We ran PBE on the (11-20) surface of TiWN2 (P-6m2) (5.7 Å film) (remark: doubtful: it includes the strain energy of another functional's geometry) and found that its surface energy is 2.89 J/m².